formula  symmetry  functional  states at the Fermi level per eV per atom of its element (Hf 5d)  states at the Fermi level per eV per atom of its element (Ga 4s)  states at the Fermi level per eV per atom of its element (Ga 4p)  states at the Fermi level per eV per atom of its element (Al 3p)
Hf2Ga2Al  Fdd2  r2SCAN  0.85  0.016  0.21  0.13